Calculated properties

crystal & symmetry & functional & electrons per atom (filled shells, S 3p) & band centre from the valence band top (filled shells, S 3p) [eV] \\
\hline
LiAcOS & No. 129 & r2SCAN & 5.0 & -1.13 \\